DFT-LDA run on Sc-Rh-Zn compound Sc₃RhZn₈ (Cm) finished: density of states N(E) averaged over approximately EF ± 0.4 eV = 0.540 states/eV per atom
hybrid DFT (HSE06) run on CsCl-type ruthenium monoaluminide finished: density of states N(E) averaged over approximately EF ± 0.4 eV = 0.588 states/eV per atom
DFT (r2SCAN) run on Sr₆N₂OF₃ (C2/m), neutral N interstitial, 36-atom cell finished: density of states N(E) averaged over approximately EF ± 0.4 eV = 0.002 states/eV per atom
optB88-vdW run on Hf₂TiNi₄Ge₄ (hafnium titanium nickel germanide) (Immm), neutral Hf vacancy, 33-atom cell finished: density of states N(E) averaged over approximately EF ± 0.4 eV = 0.560 states/eV per atom